Calculated properties

With DFT-r2SCAN, we obtain for C trapped at a vacancy of Si in CoSi in P213 (remark: not checked against measurements) a log₁₀(N_vac/N_host) for a trapped C fraction of 0.5 at T = 100 °C of -42.8, a log₁₀(N_vac/N_host) for a trapped C fraction of 0.5 at T = 400 °C of -24.0 and a log₁₀(N_vac/N_host) for a trapped C fraction of 0.5 at T = 800 °C of -15.3.
Calculations on N occupying the oxygen site in amorphous 10:1:1 In-Ga-Zn oxide (O site initially coordinated by four In (2.09, 2.15, 2.26, 2.42 Å), Fermi level at the CBM, chemical potentials from ½N₂ and ½O₂) with HISS (remark: a learned potential made the glass; not checked against measurements, and a related check on crystals missed; one site in one model; includes a lasting rearrangement of the glass) yield an E^f (q = +1) of 5.23 eV.
Calculations on an O atom (bonded to 2 In and 1 Ga; 2.91 Å from the defect) at an O vacancy (charge 0; the missing O was bonded to 2 Ga and 1 Zn; nearest metals Ga at 1.6 Å, Ga at 1.6 Å, Zn at 2.0 Å, Zn at 3.8 Å and In at 3.8 Å) in amorphous InGaZnO₄ (a-InGaZnO₄) with HSE06 on r²SCAN geometries (remark: such values missed their lab check; a learned potential made the glass) yield a NQCC C_Q for ¹⁷O of 4.87 MHz.
Calculations on oxygen vacancy (V_O) close to the interface between amorphous HfO₂ and amorphous InGa₃Zn₂O₈ (1.4 Å into the amorphous InGa3Zn2O8 from interface 1, total charge +2, reaction: H in the O vacancy + H on a nearby anion → the vacancy + H2) with DFT-r2SCAN (remark: one path at one site in one model; only H's modes are counted; not checked against measurements) yield a forward-barrier shift from zero-point motion with hydrogen of -0.134 eV, a ZPE(TS) − ZPE(initial state), D isotope of -0.095 eV, a ΔE_ZPE,rev (H) of -0.055 eV, a ΔE_ZPE,rev (D) of -0.039 eV, a zero-point energy contribution to ΔE of reaction, with hydrogen of -0.078 eV and a zero-point energy correction to the reaction energy, with deuterium of -0.055 eV.
Calculations on one He atom in non-crystalline Ga₂O₃ (bottleneck geometry for a single cell: centre to nearest atom of the empty glass 1.7 Å, ring composition 5 Ga and 5 O, shortest guest–glass separation He···O 1.98 Å) with r²SCAN+rVV10 (remark: a learned potential made the glass) yield a jump distance of 3.0 Å, a greatest start-to-end displacement of an atom of the glass matrix in the activated hop of 0.1 Å, an energy barrier for that single jump from its higher-energy side at coarser settings of 0.46 eV and a barrier height of that single hop above the lower of its two minima, at coarser numerical settings of 0.65 eV.
Calculations on Au cluster with 3 atoms on Rh(111) (before reaction with the surface) with DFT-PBEsol (remark: the same calculation in r2SCAN+rVV10 missed its lab check) yield an energy of the heaped or upright form less the flat-lying form of 0.93 eV.
With DFT-r2SCAN, we obtain for an O atom (bonded to 2 In and 1 Ga; 3.18 Å from the defect) at interstitial H (charge -1; as a hydroxyl; nearest metals In at 2.4 Å, Ga at 2.5 Å, In at 2.5 Å, In at 2.7 Å and Ga at 3.0 Å) in amorphous ternary oxide containing indium and gallium in a mole ratio of 1 to 1 (remark: such values missed their lab check; a learned potential made the glass; metals trap two of the electrons, and in HSE06 such forms are almost never as stable as charge +1; includes a lasting rearrangement of the glass) a NQCC C_Q for ¹⁷O of 5.10 MHz and a η (EFG) of 0.44.
Calculations on the reaction B-O + NH3 → B-NH2 + H-O of one molecule with one B-O bond in borophosphosilicate glass with three B and two P to 14 Si (modelled as Si28B6P4O75) (at one 1.38 Å bond picked for a low transition state, with the attacked B bonded to 3 O, and the leaving O to 1 B and 1 P at an angle of 140° to the bond) with r²SCAN+rVV10 (remark: this method missed its lab check on reaction energies; the glass is a bond-switching model; other bonds change too) yield a reaction energy ΔE referenced to the isolated molecule and the bare glass, negative if favorable of -0.13 eV.